Simulation summary

[HSE06] V_O with added N near the a-Al2O3/a-InGa3Zn2O8 interface, 0.7 Å from interface 1 on the amorphous Al2O3 side (remark: one site in one model; this method missed its lab check): a_iso (14N, atom with the most spin, q = +2) = 32.0 MHz
[HSE06] N on O's site with added H near the interface of amorphous HfO2 on amorphous In3GaZn2O8, 6.4 Å into the amorphous In3GaZn2O8 from interface 1 (remark: one site in one model; the passivant doesn't stay bonded at the defect; this method missed its lab check): a_iso (14N, atom with the most spin, q = +4) = 22.7 MHz
[HSE06] V_O with added N near the a-Al2O3/a-InGaZnO4 interface, 0.2 Å from interface 1 on the amorphous InGaZnO4 side (remark: one site in one model; this method missed its lab check): a_iso (14N, atom with the most spin, q = +4) = 41.5 MHz
[HSE06] an N dangling bond (backed by three Ga) near the interface of Si3N4 on the polar faces of GaN, 1.1 Å into the GaN from interface 2, the N face, (000-1), of GaN against Si3N4 (remark: one site in one model; this method missed its lab check): a_iso (14N, atom with the most spin, q = 0) = 35.1 MHz